{"compound": "SrMg₂As₂(0001) (P3̄m1) on a GaGeTe(0001) (R3̄m) substrate", "method": "r2SCAN+rVV10", "W_sep [J/m2]": 0.28, "minimum atom–atom distance between film and substrate [Å]": 3.10, "interface dipole Δ [eV]": 0.13}
{"compound": "LiOH(001) (P4/nmm)/Ba₂ZrS₄(001) (I4/mmm) heterojunction", "method": "r2SCAN+rVV10 with HSE06 band edges", "VBM of LiOH relative to Ba₂ZrS₄ [eV]": -2.19, "CBM of LiOH relative to Ba₂ZrS₄ [eV]": 2.63}
{"compound": "NiGe(011) with a Pt(001) overlayer", "method": "r2SCAN+rVV10", "interfacial spacing d [Å]": 1.52}
{"compound": "Sb on 6H-SiC(0001)", "method": "r2SCAN with HSE06 band edges", "remark": "this method failed its lab check", "n-SBH [eV]": 0.65, "p-SBH [eV]": 2.26}
{"compound": "P41212 Ti5Si4(100) on P-6m2 InSe(0001)", "method": "r2SCAN+rVV10", "minimum atom–atom distance between film and substrate [Å]": 2.45, "interface dipole Δ [eV]": -1.27}
{"compound": "C2/m As2Te3(001) on Pmn21 Cu2CdGeS4(010)", "method": "r2SCAN+rVV10", "W_sep [J/m2]": 0.28, "minimum atom–atom distance between film and substrate [Å]": 2.46, "interface dipole Δ [eV]": -0.08}
{"compound": "diamond-type C(111) with a Mo(110) overlayer", "method": "r2SCAN+rVV10", "interfacial spacing d [Å]": 2.02}
{"compound": "YB₆(111) (Pm3̄m) on a SrZnO₂(001) (Pnma) substrate", "method": "r2SCAN+rVV10", "minimum atom–atom distance between film and substrate [Å]": 1.53, "interface dipole Δ [eV]": 1.38}
{"compound": "Pnma Sr2Sn(001) on Pca21 Bi2MoO6(110)", "method": "r2SCAN+rVV10", "W_sep [J/m2]": 1.89, "minimum atom–atom distance between film and substrate [Å]": 2.39, "interface dipole Δ [eV]": -1.23}
{"compound": "LaPO₄(010) with a Rh(111) overlayer", "method": "r2SCAN+rVV10 with HSE06 band edges", "n-SBH [eV]": 3.98}
{"compound": "Al(001) contact on Si(001) with interfacial Si replaced by B", "system": "1.69×10¹⁴ cm⁻²", "method": "r²SCAN", "remark": "a lone dopant may differ; an idealized interface; this method failed its lab check", "change in n-type Schottky barrier height (doped − undoped) [eV]": 0.06}
{"compound": "TiCu/3C-SiC(110) interface", "method": "r²SCAN", "interface energy [J/m2]": 0.79}
{"compound": "Sc₂C(0001) (P3̄m1) on a Ga₄GeO₈(201̄) (C2/m) substrate", "method": "r2SCAN+rVV10", "minimum atom–atom distance between film and substrate [Å]": 2.04, "interface dipole Δ [eV]": -1.82}
{"compound": "NdN(100) (Fm3̄m)/Cs₂S(100) (Pnma) heterojunction", "method": "r2SCAN+rVV10 with HSE06 band edges", "remark": "4f levels left out", "VBM of NdN relative to Cs₂S [eV]": 0.92, "CBM of NdN relative to Cs₂S [eV]": -1.80}
{"compound": "VPd2 on SiGe(110)", "method": "r²SCAN", "interface energy [J/m2]": -0.55}
{"compound": "ScNiSi/CdZnTe₂(001) interface", "method": "r²SCAN", "interface energy [J/m2]": 0.15}